Compound, Space group, Case, Theory, Remark, Theoretical energy gap [eV]
intermetallic TiV3Mo4Pd4, No. 107, -, HSE06, -, 0.00
AgIn2Te3I(010) slab, No. 8, 8.9-Å-thick slab, AM05, -, 0.74
Al4PAs3(11-20) slab, No. 156, 4.0-Å-thick slab, WC, -, 2.04
V2FePt3, Cmmm, "(010) surface, 17.0 Å film", PBEsol+DMFT, not the ground state, 0.00
calcium indium germanide (CaIn2Ge2), No. 164, -, optB88-vdW, -, 0.00
GeBiTe3, No. 12, -, HSE06, -, 0.00
barium palladium selenide (Ba2PdSe), No. 166, -, PBEsol, -, 0.75
SrHN(110) slab, No. 107, 13.2-Å-thick slab, HISS, -, 2.30